## Ag on Ta's site in amorphous Ta50N32O18, mean over sites
PBEsol on r2SCAN geometries results
remark: not checked against measurements; a learned potential made the glass
substitution energy (against bulk Ag and bulk Ta): 2.14 eV

## NiSi(010) slab with one B atom substituted at the Ni site 5.0 Å below its Ni/Si-terminated surface, lattice parameters b < a < c
r2SCAN+rVV10 on rescaled rev-vdW-DF2 geometries results
remark: the same calculation in rev-vdW-DF2 missed its lab check on pure metals
substitution energy (B taken from gaseous BH3 minus 3/2 H2, Ni returned to ferromagnetic solid Ni): 2.00 eV

## Sb_Al in Al3Ti(110) (Al termination, depth 1.1 Å)
BEEF-vdW on rescaled rev-vdW-DF2 geometries results
remark: the same calculation in rev-vdW-DF2 missed its lab check on pure metals
substitution energy (Sb taken from gaseous SbH3 minus 3/2 H2, Al returned to solid Al): -1.29 eV
segregation energy (from the like site 4.0 Å deep, negative if this site is favored): -0.62 eV

## Ga_Si in IrSi(011) (Si termination, depth 2.7 Å), lattice parameters b < a < c
BEEF-vdW on rescaled rev-vdW-DF2 geometries results
remark: the same calculation in rev-vdW-DF2 missed its lab check on pure metals
substitution energy (Ga taken from gaseous GaH3 minus 3/2 H2, Si returned to solid Si): -0.55 eV
segregation energy (from the like site 4.5 Å deep, negative if this site is favored): -0.16 eV

## substitutional Ta at a site 4.6 Å below the Ru(10-10) surface
rev-vdW-DF2 results
remark: this method missed its lab check on pure metals
substitution energy (Ta taken from solid Ta, Ru returned to solid Ru): -0.75 eV

## one In atom replacing one Si atom 4.4 Å under the Si-terminated (112) face of MoSi2 in its tetragonal form
rev-vdW-DF2 results
remark: this method missed its lab check on pure metals
substitution energy (In taken from gaseous InH3 minus 3/2 H2, Si returned to solid Si): 0.06 eV

## In in place of one Si atom 1.9 Å below the Si-terminated PtSi(011) surface, axes b < a < c
BEEF-vdW on rescaled rev-vdW-DF2 geometries results
remark: the same calculation in rev-vdW-DF2 missed its lab check on pure metals
substitution energy (In taken from gaseous InH3 minus 3/2 H2, Si returned to solid Si): -1.12 eV
segregation energy (from the like site 5.1 Å deep, negative if this site is favored): 0.22 eV

## N in place of one Si atom 1.9 Å below the Si-terminated TaSi2(10-12) surface, N relaxes off the site
RPBE on rescaled rev-vdW-DF2 geometries results
remark: the same calculation in rev-vdW-DF2 missed its lab check on pure metals
substitution energy (N taken from gaseous NH3 minus 3/2 H2, Si returned to solid Si): 2.48 eV
segregation energy (from the like site 4.2 Å deep, negative if this site is favored): -0.88 eV

## Zn in place of one Ru atom 4.2 Å below the Ru/Si-terminated CsCl-type RuSi(110) surface
BEEF-vdW on rescaled rev-vdW-DF2 geometries results
remark: the same calculation in rev-vdW-DF2 missed its lab check on pure metals
substitution energy (Zn taken from solid Zn, Ru returned to solid Ru): 2.88 eV

## I_Si in ZrSi2(021) (Si termination, depth 5.3 Å), axes c < a < b
r2SCAN+rVV10 on rescaled rev-vdW-DF2 geometries results
remark: the same calculation in rev-vdW-DF2 missed its lab check on pure metals
substitution energy (I taken from gaseous HI minus ½ H2, Si returned to solid Si): 2.13 eV

## Co/Si-terminated CoSi(100) with one Si atom 3.0 Å below the surface replaced by B
RPBE on rescaled rev-vdW-DF2 geometries results
remark: the same calculation in rev-vdW-DF2 missed its lab check on pure metals; the clean slab may be magnetic
substitution energy (B taken from gaseous BH3 minus 3/2 H2, Si returned to solid Si): 0.69 eV

## Au on Ta's site in amorphous Ta4N5, mean over sites
r2SCAN results
remark: not checked against measurements; a learned potential made the glass
substitution energy (against bulk Au and bulk Ta): 2.84 eV

## H-substituted C54-TiSi2(111) (Si-terminated, one Si → H, site depth 3.1 Å), axes a < b < c, H sits at the side of the vacancy, whose formation is included
rev-vdW-DF2 results
remark: this method missed its lab check on pure metals; the clean surface is partly reconstructed
substitution energy (H taken from gaseous ½ H2, Si returned to solid Si): 1.49 eV
segregation energy (from the like site 4.4 Å deep, negative if this site is favored): -0.38 eV

## Al/Sc-terminated Al3Sc(111) with one Sc atom 4.9 Å below the surface replaced by Zr
RPBE on rescaled rev-vdW-DF2 geometries results
remark: the same calculation in rev-vdW-DF2 missed its lab check on pure metals
substitution energy (Zr taken from solid Zr, Sc returned to solid Sc): -0.24 eV

## Pt-doped Rh(100) (one substitutional Pt in the topmost layer)
RPBE on rescaled rev-vdW-DF2 geometries results
remark: the same calculation in rev-vdW-DF2 missed its lab check on pure metals
substitution energy (Pt taken from solid Pt, Rh returned to solid Rh): -0.39 eV
segregation energy (from the like site 3.7 Å deep, negative if this site is favored): -0.31 eV

## substitutional Si at a site 2.2 Å below the Ta(110) surface
rev-vdW-DF2 results
remark: this method missed its lab check on pure metals
substitution energy (Si taken from solid Si, Ta returned to solid Ta): -0.23 eV
segregation energy (from the like site 4.6 Å deep, negative if this site is favored): 0.31 eV

## ScSi(010) slab with one Cl atom substituted at the Si site 0.4 Å below its Sc-terminated surface, axes c < a < b, Cl relaxes off the site
r2SCAN+rVV10 on rescaled rev-vdW-DF2 geometries results
remark: the same calculation in rev-vdW-DF2 missed its lab check on pure metals
substitution energy (Cl taken from gaseous HCl minus ½ H2, Si returned to solid Si): -1.17 eV

## substitutional W on the Ta site in amorphous TaB2, averaged over sites
PBEsol on r2SCAN geometries results
remark: not checked against measurements; a learned potential made the glass
substitution energy (against bulk W and bulk Ta): 1.07 eV

## Al_Si in NbSi2(10-12) (Si termination, depth 4.1 Å)
RPBE on rescaled rev-vdW-DF2 geometries results
remark: the same calculation in rev-vdW-DF2 missed its lab check on pure metals
substitution energy (Al taken from solid Al, Si returned to solid Si): 0.35 eV

## Sn in place of one Co atom in the top plane of the ferromagnetic Co(0001) surface
BEEF-vdW on rescaled rev-vdW-DF2 geometries results
remark: the same calculation in rev-vdW-DF2 missed its lab check on pure metals
substitution energy (Sn taken from solid α-Sn, Co returned to ferromagnetic solid Co): -1.10 eV
segregation energy (from the like site 4.0 Å deep, negative if this site is favored): -1.95 eV

## Sb in place of one Ni atom 2.1 Å below the Al/Ni-terminated NiAl(110) surface
RPBE on rescaled rev-vdW-DF2 geometries results
remark: the same calculation in rev-vdW-DF2 missed its lab check on pure metals; metastable, as a structure with a displaced host atom lies over 1 eV lower
substitution energy (Sb taken from gaseous SbH3 minus 3/2 H2, Ni returned to ferromagnetic solid Ni): 2.13 eV
segregation energy (from the like site 4.2 Å deep, negative if this site is favored): -0.81 eV

## P in place of one Pt atom in the top plane of the Pt(111) surface, P relaxes off the site
BEEF-vdW on rescaled rev-vdW-DF2 geometries results
remark: the same calculation in rev-vdW-DF2 missed its lab check on pure metals
substitution energy (P taken from gaseous PH3 minus 3/2 H2, Pt returned to solid Pt): -0.89 eV
segregation energy (from the like site 4.6 Å deep, negative if this site is favored): -0.56 eV

## Au on Ta's site in amorphous Cu50Ta50, mean over sites
RPBE on r2SCAN geometries results
remark: not checked against measurements; a learned potential made the glass; only 2 sites gave a value
substitution energy (against bulk Au and bulk Ta): 0.05 eV

## Al/Co-terminated CoAl(110) with one Co atom 2.1 Å below the surface replaced by C, relaxed C position: off-site
RPBE on rescaled rev-vdW-DF2 geometries results
remark: the same calculation in rev-vdW-DF2 missed its lab check on pure metals
substitution energy (C taken from gaseous CH4 minus 2 H2, Co returned to ferromagnetic solid Co): 3.87 eV
segregation energy (from the like site 4.1 Å deep, negative if this site is favored): -1.67 eV